Relaxed structures from a DFT study of Se on As's site next to a vacancy of Ga in GaAs (F-43m)

They can include metastable forms and reference structures, such as a clean host or a free molecule. Learned potentials proposed many of the starting structures, and made any amorphous part.

A periodic cell (As127Ga127Se, net moment 2 μB), relaxed in r2SCAN:
255
Lattice="-11.3357 11.3357 11.3357 11.3357 -11.3357 11.3357 11.3357 11.3357 -11.3357" pbc="T T T"
Ga 11.333 8.502 -8.501
As 12.751 7.086 -7.084
As 9.915 9.917 -7.084
As 7.083 12.752 -7.085
Ga 11.336 5.673 -5.663
Ga 8.496 8.499 -5.666
Ga 5.667 11.335 -5.667
Ga 11.332 11.337 -5.665
Ga 5.67 16.999 -5.668
As 7.081 4.252 -4.253
As 12.753 4.255 -4.248
As 9.918 7.094 -4.242
As 7.085 9.919 -4.248
As 4.253 12.752 -4.248
As 4.256 18.413 -4.246
Ga 5.673 2.836 -2.828
Ga 11.336 2.836 -2.833
Ga 8.5 5.671 -2.833
Ga 14.17 5.674 -2.831
Ga 5.667 8.501 -2.834
Ga 11.336 8.518 -2.82
Ga 2.834 11.335 -2.834
Ga 8.503 11.34 -2.825
Ga 5.673 14.171 -2.828
Ga 2.833 16.999 -2.831
As 1.416 1.417 -1.415
As 7.087 1.416 -1.414
As 12.753 1.418 -1.418
As 4.248 4.252 -1.42
As 9.918 4.253 -1.417
As 15.594 4.252 -1.425
As 7.087 7.09 -1.415
As 12.753 7.095 -1.408
As 4.253 9.919 -1.417
As 9.924 9.943 -1.394
As 1.416 12.752 -1.418
As 7.092 12.758 -1.41
As 4.25 15.586 -1.416
As 1.418 18.418 -1.414
Ga -0.001 0 0.001
Ga 5.67 0.001 0.005
Ga 11.338 -0.001 0.001
Ga 2.834 2.835 0.001
Ga 8.503 2.836 0.002
Ga 14.174 2.834 -0.005
Ga 5.668 5.671 -0.001
Ga 11.334 5.672 0.002
Ga 2.835 8.499 -0.005
Ga 8.505 8.515 0.004
Ga 5.676 11.34 0.002
Ga 2.836 14.167 0.001
Ga -0.002 17.002 0.002
Ga 2.833 19.835 0.005
As 1.415 -1.417 1.419
As 7.086 -1.416 1.418
As 12.751 -1.42 1.418
As 4.25 1.419 1.419
As 9.919 1.417 1.418
As 15.589 1.416 1.413
As 21.251 1.416 1.417
As 1.418 4.254 1.417
As 7.084 4.253 1.417
As 12.754 4.252 1.414
As 4.259 7.094 1.417
As 9.92 7.091 1.419
As 1.418 9.917 1.413
As 7.107 9.943 1.422
As 4.254 12.754 1.418
As 1.417 15.586 1.418
Ga 2.834 0 2.835
Ga 8.502 -0.001 2.837
Ga 14.168 -0.002 2.831
Ga 19.832 -0.004 2.835
Ga 0 2.834 2.835
Ga 5.668 2.836 2.835
Ga 11.336 2.833 2.835
Ga 17.003 2.833 2.832
Ga -2.832 5.666 2.833
Ga 2.838 5.673 2.835
Ga 8.503 5.672 2.833
Ga 14.17 5.667 2.833
Ga 0.001 8.502 2.832
Ga 5.682 8.518 2.835
Ga 11.339 8.509 2.837
Ga -2.833 11.335 2.833
Ga 2.836 11.337 2.83
Ga 8.555 11.41 2.802
Ga 0.001 14.169 2.835
Ga 5.68 14.177 2.828
Ga 2.835 17.003 2.837
As 9.919 -1.42 4.25
As 15.586 4.25 4.25
As -1.416 9.919 4.25
As 9.931 9.947 4.238
As 7.092 12.757 4.246
As 4.253 15.586 4.25
As 4.253 -1.419 4.252
As 15.583 -1.419 4.251
As 1.417 1.417 4.253
As 7.083 1.418 4.252
As 12.753 1.416 4.252
As -1.416 4.25 4.252
As 4.253 4.255 4.252
As 9.916 4.252 4.252
As -4.249 7.083 4.252
As 1.418 7.086 4.25
As 7.093 7.095 4.252
As 12.752 7.084 4.251
As 4.253 9.922 4.251
As -4.25 12.753 4.251
As 1.418 12.752 4.252
As -1.418 15.59 4.253
Ga 2.834 -2.833 5.669
Ga 8.503 -2.842 5.664
Ga 14.163 -2.84 5.662
Ga 5.667 0 5.669
Ga 11.332 -0.002 5.667
Ga -2.834 2.832 5.67
Ga 2.833 2.838 5.67
Ga 8.497 2.834 5.673
Ga 14.17 2.833 5.669
Ga 0.002 5.668 5.67
Ga 5.671 5.674 5.669
Ga 11.335 5.667 5.668
Ga -2.829 8.5 5.668
Ga 2.835 8.503 5.669
Ga 8.515 8.52 5.662
Ga 14.175 8.486 5.674
Ga -5.652 11.33 5.674
Ga 0.001 11.335 5.669
Ga 5.674 11.342 5.662
Ga -2.833 14.171 5.669
Ga 2.836 14.173 5.667
As 4.253 -4.25 7.085
As 9.923 -4.273 7.062
As 15.582 -4.254 7.081
As 1.416 -1.414 7.087
As 7.084 -1.419 7.085
As 12.752 -1.419 7.082
As -1.417 1.419 7.088
As 4.248 1.418 7.087
As 9.915 1.416 7.087
As 12.751 4.25 7.085
As -4.25 4.25 7.084
As 1.415 4.251 7.088
As 7.076 4.252 7.093
As -1.416 7.084 7.084
As 4.25 7.085 7.087
As 9.918 7.089 7.082
As -4.243 9.914 7.09
As 1.417 9.917 7.087
As 7.088 9.923 7.081
As -7.072 12.734 7.099
As -1.416 12.754 7.085
As 4.253 12.753 7.082
Ga 8.504 -5.671 8.49
Ga 14.164 -5.681 8.485
Ga 5.666 -2.833 8.504
Ga 11.336 -2.847 8.487
Ga 2.827 0.007 8.509
Ga 8.496 -0.001 8.505
Ga -0.007 2.841 8.514
Ga 5.652 2.833 8.515
Ga 11.333 2.833 8.502
Ga -2.832 5.666 8.504
Ga 2.83 5.667 8.51
Ga 8.499 5.67 8.502
Ga -5.665 8.499 8.505
Ga -0.001 8.497 8.507
Ga 5.669 8.503 8.501
Ga 11.334 8.497 8.507
Ga -8.496 11.33 8.518
Ga -2.829 11.336 8.504
Ga 2.835 11.335 8.501
Ga 8.514 11.342 8.485
Ga 5.681 14.169 8.487
As 9.92 -7.086 9.914
As 7.086 -4.252 9.914
As 12.753 -4.259 9.91
As 4.246 -1.413 9.922
As 9.918 -1.425 9.911
As 1.411 1.422 9.927
As 7.075 1.416 9.927
As 4.228 4.246 9.94
As -1.426 4.258 9.922
As 9.916 4.252 9.919
As -4.251 7.085 9.919
As 1.412 7.078 9.926
As 7.08 7.083 9.921
As -7.08 9.914 9.927
As -1.416 9.919 9.92
As 4.25 9.916 9.919
As 9.918 9.921 9.916
As 7.093 12.752 9.91
Ga 8.502 -8.501 11.333
Ga 5.667 -5.666 11.333
Ga 11.334 -5.669 11.333
Ga 2.827 -2.816 11.349
Ga 8.5 -2.834 11.333
Ga 5.651 0.006 11.349
Ga 11.336 -0.004 11.331
Ga 8.498 2.835 11.337
Ga -5.666 5.666 11.338
Ga 5.656 5.665 11.339
Ga -2.833 8.5 11.338
Ga 2.83 8.494 11.337
Ga 8.499 8.502 11.335
Ga 5.67 11.335 11.331
Ga -0.033 0.074 11.389
Ga -2.8 2.815 11.37
Ga 2.763 2.864 11.386
Ga 0.015 5.636 11.367
As 9.918 1.416 12.75
As -4.248 4.258 12.744
As -1.425 7.082 12.745
As 7.084 -7.084 12.751
As 9.918 -4.25 12.751
As 4.248 -4.247 12.752
As 1.404 -1.389 12.765
As 7.081 -1.414 12.752
As 4.224 1.43 12.765
As -1.325 1.563 12.845
As 1.279 4.167 12.836
As 7.079 4.249 12.755
As -7.086 7.084 12.754
As 4.227 7.063 12.758
As 9.916 7.085 12.752
As 7.076 9.911 12.752
Ga 2.763 5.617 14.141
Ga 5.673 -2.839 14.168
Ga 2.852 -0.019 14.198
Ga 5.661 2.831 14.173
Ga -2.803 5.636 14.185
Ga 8.498 5.667 14.169
Ga -5.663 8.497 14.169
Ga -0.007 8.49 14.163
Ga 5.652 8.488 14.171
As -1.334 4.167 15.45
As 4.263 -1.429 15.605
Se 1.382 1.454 15.552
As 4.224 4.238 15.575
As -4.244 7.078 15.582
As 1.412 7.077 15.582
As 7.075 7.077 15.588
Ga -2.784 2.864 16.933
Ga -0.029 5.617 16.933
Ga 0.028 -0.019 17.023
Ga 2.853 2.806 17.023
Ga -5.661 5.667 17
Ga 5.651 5.655 16.998
As 1.435 -1.429 18.434
As -1.405 1.43 18.394
As -4.23 4.246 18.398
As 1.405 4.238 18.394
Ga 0.003 2.831 19.831

A periodic cell (As127Ga127Se), relaxed in r2SCAN:
255
Lattice="-11.3357 11.3357 11.3357 11.3357 -11.3357 11.3357 11.3357 11.3357 -11.3357" pbc="T T T"
Ga 11.337 8.502 -8.503
Ga 8.502 11.337 -8.503
As 7.088 7.088 -7.085
As 12.753 7.084 -7.083
As 9.92 9.92 -7.085
As 7.084 12.753 -7.083
Ga 5.675 5.675 -5.665
Ga 11.335 5.669 -5.664
Ga 8.504 8.504 -5.665
Ga 5.669 11.335 -5.664
As 7.083 4.25 -4.249
As 12.752 4.254 -4.245
As 4.25 7.083 -4.249
As 9.918 7.086 -4.247
As 7.086 9.918 -4.247
As 4.254 12.752 -4.246
Ga 11.335 2.84 -2.827
Ga 8.501 5.669 -2.829
Ga 14.168 5.673 -2.826
Ga 5.669 8.501 -2.829
Ga 11.333 8.504 -2.828
Ga 2.84 11.335 -2.827
Ga 8.504 11.333 -2.828
Ga 5.673 14.168 -2.826
As 12.751 1.418 -1.415
As 4.248 4.248 -1.419
As 9.918 4.26 -1.406
As 15.586 4.252 -1.415
As 7.087 7.087 -1.411
As 12.752 7.094 -1.404
As 4.26 9.918 -1.406
As 9.92 9.92 -1.407
As 1.418 12.75 -1.415
As 7.094 12.751 -1.404
As 4.251 15.586 -1.415
Ga 11.333 0.001 0.001
Ga 2.83 2.83 -0.004
Ga 8.497 2.836 -0.001
Ga 14.168 2.835 0.002
Ga 19.839 2.829 -0.008
Ga 5.668 5.668 0
Ga 11.333 5.685 0.02
Ga 2.836 8.496 -0.001
Ga 8.503 8.503 0.017
Ga 0.001 11.333 0.001
Ga 5.685 11.333 0.02
Ga 2.835 14.168 0.002
Ga 2.829 19.839 -0.008
As 1.415 -1.416 1.414
As 12.751 -1.416 1.418
As 18.421 -1.416 1.417
As -1.416 1.415 1.414
As 4.249 1.417 1.416
As 9.915 1.418 1.416
As 15.588 1.417 1.415
As 1.417 4.248 1.416
As 7.085 4.253 1.419
As 12.751 4.254 1.421
As 4.253 7.085 1.419
As 9.925 7.11 1.446
As 15.581 7.088 1.423
As 1.418 9.915 1.416
As 7.11 9.925 1.446
As -1.416 12.751 1.418
As 4.254 12.751 1.421
As 1.417 15.587 1.415
As 7.088 15.581 1.423
As -1.417 18.421 1.418
As 12.731 9.928 1.454
As 9.927 12.731 1.453
Ga 11.334 -2.833 2.834
Ga 17.005 -2.83 2.835
Ga 2.833 -0.003 2.832
Ga 8.497 0.002 2.831
Ga 14.17 0 2.834
Ga -0.003 2.833 2.832
Ga 5.668 2.836 2.834
Ga 11.331 2.837 2.837
Ga 17.002 2.834 2.834
Ga 2.836 5.668 2.834
Ga 8.501 5.678 2.837
Ga 14.159 5.676 2.842
Ga 0.002 8.497 2.831
Ga 5.679 8.501 2.837
Ga -2.833 11.334 2.835
Ga 2.837 11.331 2.837
Ga 0 14.17 2.834
Ga 5.676 14.159 2.842
Ga -2.83 17.005 2.835
Ga 2.834 17.002 2.834
Ga 11.273 8.572 2.928
Ga 8.573 11.273 2.928
As 12.752 -4.249 4.252
As 4.252 -1.42 4.251
As 9.915 -1.417 4.251
As 15.587 -1.416 4.253
As 1.417 1.417 4.25
As 7.084 1.417 4.251
As 12.753 1.418 4.251
As -1.42 4.252 4.251
As 4.253 4.253 4.252
As 9.919 4.255 4.253
As 15.582 4.253 4.251
As 1.417 7.083 4.251
As 7.094 7.094 4.258
As 12.739 7.096 4.252
As -1.417 9.915 4.251
As 4.255 9.919 4.253
As 7.096 12.74 4.252
As -4.25 12.752 4.252
As 1.418 12.753 4.251
As -1.416 15.586 4.253
As 4.253 15.582 4.251
As 10.059 10.059 4.453
Ga 8.553 8.553 5.619
Ga 2.836 -2.837 5.668
Ga 8.501 -2.836 5.67
Ga 14.17 -2.833 5.67
Ga 0.001 0.001 5.668
Ga 5.668 -0.001 5.668
Ga 11.336 0.001 5.669
Ga -2.837 2.836 5.668
Ga 2.835 2.835 5.667
Ga 8.503 2.837 5.666
Ga 14.17 2.834 5.672
Ga -0.001 5.667 5.668
Ga 5.676 5.676 5.667
Ga 11.331 5.68 5.676
Ga 16.992 5.676 5.667
Ga -2.836 8.501 5.67
Ga 2.837 8.503 5.666
Ga 14.108 8.536 5.691
Ga 0.001 11.336 5.669
Ga 5.68 11.331 5.676
Ga 8.536 14.11 5.691
Ga -2.833 14.17 5.67
Ga 2.834 14.17 5.672
Ga 5.675 16.993 5.666
As 12.649 9.974 7.024
As 9.973 12.652 7.025
As 4.255 -4.257 7.087
As 9.919 -4.255 7.084
As 1.417 -1.419 7.087
As 7.083 -1.418 7.087
As 12.754 -1.417 7.089
As -1.419 1.417 7.087
As 4.25 1.416 7.085
As 9.919 1.417 7.085
As 1.416 4.25 7.085
As -4.257 4.255 7.087
As 7.085 4.25 7.084
As 12.751 4.251 7.085
As -1.419 7.083 7.087
As 4.25 7.085 7.084
As 9.903 7.089 7.083
As 15.57 7.098 7.083
As -4.255 9.919 7.084
As 1.417 9.919 7.085
As 7.089 9.903 7.083
As -1.417 12.754 7.089
As 4.251 12.751 7.085
As 7.098 15.57 7.083
Ga 8.503 -5.677 8.499
Ga 14.166 -5.681 8.491
Ga 5.665 -2.835 8.506
Ga 11.335 -2.837 8.502
Ga 2.834 0 8.502
Ga 8.502 -0.001 8.502
Ga 0 2.834 8.502
Ga 5.67 2.834 8.498
Ga 11.338 2.834 8.503
Ga -2.835 5.665 8.506
Ga 2.834 5.67 8.497
Ga 8.503 5.671 8.497
Ga 14.166 5.671 8.5
Ga -5.677 8.503 8.499
Ga -0.001 8.502 8.501
Ga 5.671 8.503 8.497
Ga 11.34 8.521 8.47
Ga -2.837 11.334 8.502
Ga 2.834 11.338 8.502
Ga 8.521 11.339 8.47
Ga -5.681 14.166 8.491
Ga 5.671 14.166 8.5
As 9.921 -7.103 9.9
As 7.085 -4.254 9.919
As 12.754 -4.259 9.912
As 4.245 -1.418 9.926
As 9.918 -1.419 9.92
As 1.416 1.416 9.92
As 7.085 1.418 9.918
As -1.418 4.245 9.926
As 9.918 4.25 9.917
As 4.255 4.255 9.913
As -4.254 7.085 9.919
As 1.418 7.086 9.918
As 7.084 7.084 9.918
As 12.749 7.089 9.912
As -7.104 9.921 9.9
As -1.419 9.918 9.92
As 4.25 9.918 9.917
As 9.911 9.911 9.915
As 7.089 12.749 9.912
As -4.259 12.754 9.912
Ga 5.665 -5.666 11.338
Ga 11.338 -5.681 11.325
Ga 8.501 -2.836 11.337
Ga 0.004 0.003 11.347
Ga 5.67 -0.002 11.334
Ga 2.838 2.839 11.322
Ga 8.506 2.833 11.334
Ga -5.666 5.665 11.338
Ga -0.002 5.671 11.333
Ga 5.671 5.671 11.333
Ga 11.332 5.67 11.331
Ga -2.836 8.501 11.336
Ga 2.833 8.506 11.334
Ga 8.502 8.502 11.333
Ga -5.681 11.338 11.325
Ga 5.671 11.332 11.331
Ga 11.329 11.329 11.324
Ga 2.822 -2.818 11.359
Ga -2.819 2.823 11.359
As 9.918 -4.258 12.746
As 4.26 1.434 12.745
As 1.433 4.261 12.745
As 7.092 4.255 12.749
As 4.255 7.092 12.749
As -4.258 9.918 12.746
As 7.084 -7.086 12.75
As 7.081 -1.418 12.756
As -7.086 7.084 12.75
As -1.418 7.082 12.756
Ga 8.497 -5.666 14.169
Ga 5.651 -2.822 14.176
Ga 2.846 0.025 14.154
Ga 0.024 2.846 14.154
Ga 5.683 2.839 14.165
Ga -2.822 5.652 14.176
Ga 2.839 5.683 14.165
Ga -5.666 8.498 14.169
As 7.076 -4.244 15.586
As 4.225 -1.406 15.599
Se 1.384 1.384 15.635
As -1.406 4.225 15.599
As 4.266 4.266 15.569
As -4.244 7.076 15.586
Ga 5.663 0.001 17.001
Ga 2.857 2.856 16.976
Ga 0.001 5.663 17.001
As 4.23 1.409 18.408
As 1.409 4.23 18.408
Ga 2.775 -0.019 19.793
Ga -0.019 2.776 19.793
As 1.414 1.414 21.25

A periodic cell (As127Ga127Se, net moment 2 μB), relaxed in HSE06:
255
Lattice="-11.3671 11.3671 11.3671 11.3671 -11.3671 11.3671 11.3671 11.3671 -11.3671" pbc="T T T"
Ga 11.369 8.526 -8.525
Ga 8.526 11.369 -8.525
As 7.109 7.109 -7.104
As 12.789 7.104 -7.103
As 9.948 9.948 -7.104
As 7.104 12.789 -7.103
Ga 5.691 5.691 -5.68
Ga 11.368 5.685 -5.68
Ga 8.528 8.528 -5.681
Ga 5.685 11.368 -5.68
As 7.103 4.262 -4.261
As 12.788 4.266 -4.257
As 4.262 7.103 -4.261
As 9.946 7.105 -4.259
As 7.105 9.946 -4.259
As 4.266 12.788 -4.257
Ga 11.366 2.849 -2.834
Ga 8.525 5.685 -2.836
Ga 14.209 5.688 -2.834
Ga 5.686 8.525 -2.836
Ga 11.366 8.528 -2.836
Ga 2.849 11.366 -2.834
Ga 8.528 11.366 -2.836
Ga 5.688 14.209 -2.834
As 12.786 1.422 -1.419
As 4.26 4.26 -1.423
As 9.947 4.274 -1.409
As 15.632 4.263 -1.42
As 7.108 7.108 -1.413
As 12.788 7.114 -1.409
As 4.274 9.947 -1.409
As 9.948 9.948 -1.412
As 1.422 12.786 -1.419
As 7.114 12.788 -1.409
As 4.262 15.632 -1.42
Ga 11.364 0.001 0
Ga 2.839 2.839 -0.003
Ga 8.52 2.844 -0.002
Ga 14.208 2.843 0.001
Ga 19.894 2.837 -0.008
Ga 5.684 5.684 0
Ga 11.366 5.702 0.021
Ga 2.844 8.52 -0.002
Ga 8.529 8.529 0.017
Ga 0.001 11.364 0
Ga 5.702 11.366 0.021
Ga 2.843 14.208 0.001
Ga 2.837 19.894 -0.008
As 1.42 -1.421 1.419
As 12.786 -1.419 1.422
As 18.472 -1.419 1.423
As -1.421 1.42 1.419
As 4.26 1.421 1.419
As 9.942 1.422 1.419
As 15.631 1.422 1.42
As 1.421 4.26 1.419
As 7.105 4.266 1.422
As 12.787 4.264 1.424
As 4.266 7.105 1.422
As 1.422 9.942 1.419
As -1.419 12.786 1.422
As 4.264 12.787 1.424
As 1.422 15.631 1.42
As -1.419 18.472 1.423
As 9.954 7.134 1.453
As 7.134 9.954 1.454
Ga 11.365 -2.84 2.842
Ga 17.053 -2.837 2.844
Ga 2.841 -0.003 2.84
Ga 8.519 0 2.837
Ga 14.209 0.001 2.842
Ga -0.003 2.841 2.84
Ga 5.684 2.843 2.841
Ga 11.363 2.844 2.843
Ga 17.051 2.842 2.841
Ga 2.843 5.684 2.841
Ga 8.527 5.693 2.846
Ga 14.203 5.687 2.846
Ga 0 8.519 2.837
Ga 5.693 8.527 2.846
Ga -2.84 11.365 2.842
Ga 2.844 11.363 2.843
Ga 0.001 14.209 2.842
Ga 5.687 14.203 2.846
Ga -2.837 17.053 2.844
Ga 2.842 17.051 2.841
Ga 11.332 8.588 2.929
Ga 8.588 11.332 2.928
As 12.788 -4.26 4.263
As 4.265 -1.425 4.262
As 9.943 -1.421 4.262
As 15.63 -1.419 4.265
As 1.421 1.421 4.262
As 7.103 1.42 4.262
As 12.788 1.422 4.263
As -1.425 4.265 4.262
As 4.265 4.265 4.263
As 9.946 4.265 4.264
As 15.627 4.264 4.263
As 1.42 7.103 4.262
As 7.112 7.112 4.269
As 12.78 7.107 4.263
As -1.421 9.943 4.262
As 4.265 9.946 4.264
As -4.26 12.788 4.263
As 1.422 12.788 4.263
As 7.107 12.78 4.263
As -1.419 15.63 4.265
As 4.264 15.627 4.262
As 10.052 10.052 4.443
Ga 2.845 -2.846 5.684
Ga 8.525 -2.844 5.684
Ga 14.21 -2.84 5.686
Ga 0.001 0.001 5.684
Ga 5.683 -0.002 5.683
Ga 11.368 0 5.684
Ga -2.846 2.845 5.684
Ga 2.843 2.843 5.683
Ga 8.526 2.842 5.681
Ga 14.21 2.842 5.687
Ga -0.002 5.683 5.683
Ga 5.689 5.688 5.684
Ga 11.362 5.69 5.691
Ga 17.037 5.694 5.683
Ga -2.845 8.525 5.684
Ga 2.842 8.526 5.681
Ga 8.557 8.557 5.663
Ga 14.151 8.558 5.694
Ga 0 11.368 5.684
Ga 5.69 11.362 5.691
Ga -2.84 14.21 5.686
Ga 2.842 14.21 5.687
Ga 8.558 14.152 5.694
Ga 5.694 17.037 5.683
As 4.269 -4.27 7.106
As 9.948 -4.266 7.103
As 1.422 -1.424 7.106
As 7.103 -1.423 7.106
As 12.79 -1.421 7.109
As -1.424 1.422 7.106
As 4.261 1.418 7.103
As 9.947 1.42 7.104
As -4.27 4.269 7.106
As 1.418 4.261 7.103
As 7.104 4.26 7.103
As 12.787 4.263 7.104
As -1.423 7.103 7.106
As 4.26 7.103 7.103
As 9.93 7.1 7.108
As -4.267 9.947 7.103
As 1.42 9.947 7.104
As 7.1 9.93 7.108
As 12.679 9.988 7.05
As 9.987 12.681 7.052
As -1.421 12.79 7.109
As 4.263 12.787 7.104
Ga 8.528 -5.694 8.521
Ga 14.206 -5.698 8.514
Ga 5.682 -2.845 8.528
Ga 11.367 -2.845 8.525
Ga 2.842 -0.001 8.526
Ga 8.527 -0.002 8.524
Ga -0.001 2.842 8.526
Ga 5.685 2.84 8.521
Ga 11.37 2.841 8.525
Ga -2.845 5.682 8.528
Ga 2.84 5.685 8.52
Ga 8.523 5.68 8.525
Ga 14.205 5.688 8.524
Ga -5.694 8.528 8.521
Ga -0.002 8.527 8.524
Ga 5.68 8.523 8.525
Ga 11.359 8.534 8.506
Ga -2.845 11.367 8.525
Ga 2.841 11.369 8.525
Ga 8.534 11.358 8.507
Ga -5.698 14.206 8.514
Ga 5.688 14.205 8.524
As 9.951 -7.129 9.921
As 7.106 -4.268 9.944
As 12.79 -4.271 9.938
As 9.946 -1.423 9.947
As 1.42 1.42 9.946
As 7.107 1.421 9.944
As 4.267 4.267 9.938
As 9.947 4.26 9.945
As -4.268 7.106 9.944
As 1.421 7.107 9.944
As 7.103 7.103 9.946
As 12.784 7.108 9.94
As -1.423 9.946 9.946
As 4.26 9.947 9.945
As 9.937 9.936 9.948
As -7.129 9.951 9.921
As -4.271 12.79 9.938
As 7.108 12.784 9.94
As 4.259 -1.422 9.952
As -1.422 4.259 9.952
Ga 5.682 -5.682 11.368
Ga 11.369 -5.699 11.353
Ga 2.834 -2.828 11.388
Ga 8.524 -2.845 11.367
Ga 0.003 0.003 11.376
Ga 5.689 -0.002 11.362
Ga -2.828 2.834 11.388
Ga 2.847 2.848 11.351
Ga 8.53 2.84 11.365
Ga -5.682 5.682 11.368
Ga -0.002 5.689 11.362
Ga 5.686 5.686 11.365
Ga 11.365 5.685 11.364
Ga -2.845 8.524 11.367
Ga 2.84 8.53 11.365
Ga 8.523 8.523 11.37
Ga -5.699 11.369 11.353
Ga 5.685 11.365 11.364
Ga 11.36 11.36 11.36
As 7.105 -7.106 12.784
As 4.259 -4.26 12.792
As 9.946 -4.272 12.779
As 1.407 -1.407 12.82
As 7.102 -1.422 12.79
As -1.407 1.407 12.82
As 4.277 1.441 12.775
As -4.26 4.259 12.792
As 1.441 4.277 12.775
As 7.114 4.268 12.783
As -7.106 7.105 12.784
As -1.422 7.102 12.79
As 4.268 7.114 12.783
As -4.272 9.946 12.779
Ga 8.52 -5.681 14.207
Ga 5.668 -2.83 14.213
Ga 2.861 0.031 14.188
Ga 5.701 2.848 14.203
Ga 0.031 2.861 14.188
Ga -2.83 5.668 14.213
Ga 2.848 5.701 14.203
Ga -5.681 8.52 14.207
As 7.096 -4.256 15.628
As 4.238 -1.406 15.638
As -1.406 4.239 15.638
As 4.281 4.281 15.609
As -4.256 7.096 15.628
Se 1.397 1.397 15.662
Ga 5.68 0.002 17.047
Ga 2.867 2.867 17.016
Ga 0.002 5.681 17.047
As 4.242 -4.244 18.467
As 4.241 1.415 18.454
As -4.244 4.242 18.467
As 1.415 4.241 18.454
Ga 2.782 -0.009 19.847
Ga -0.009 2.782 19.847
As 1.417 1.417 21.311
